Calculations on the Ca–vacancy complex (Ca_Al–Vac_N) in wurtzite AlN (P63mc, no. 186) (charge -1, spin 1/2, about C1 symmetry, nucleus: N with 4 Al at 1.88 Å, 1.88 Å from the atom with the most spin) with DD-PBE0 on HSE06 geometries yield an isotropic part of the nitrogen-14 hyperfine tensor of 16.2 MHz, a dipolar hyperfine coupling T of ¹⁴N (A∥ = A_iso + 2T) of 1.70 MHz, a quadrupolar coupling constant CQ for nitrogen-14 of -0.15 MHz and a spin density integrated over the atom's Voronoi cell of 0.036 electrons.